Calculated properties

[rev-vdW-DF2//r²SCAN+rVV10] Ge(100)-(2×1)-H with singly H-terminated dimer atoms, reaction Ge-H* + SiH3(NiPr2) → Ge-NiPr2* + SiH4 (ligand's swap with surface hydrogen), periodic surface cell, 1.28 nm² (remark: not checked against measurements): activation barrier (from the adsorbed state) = 1.64 eV, transition-state energy (relative to the separated reactants) = 1.20 eV, reverse barrier (from the adsorbed products) = 0.98 eV, overall barrier (largest rise from any state to a later one, desorption included) = 1.64 eV
[HSE06-D3(BJ)//r²SCAN+rVV10 with a CCSD(T) cluster correction] α-cristobalite SiO2(101) with 4.9 single silanols per nm², reaction O-H* + SiH3(NEt2) → O-SiH3* + HNEt2 (first ligand exchange), 1.63 nm² cell (remark: r2SCAN+rVV10 missed its lab check on barriers): activation barrier (from the adsorbed state) = 0.29 eV, transition-state energy (relative to the separated reactants) = -0.52 eV, reverse barrier (from the adsorbed products) = 0.90 eV, overall barrier (largest rise from any state to a later one, desorption included) = 0.69 eV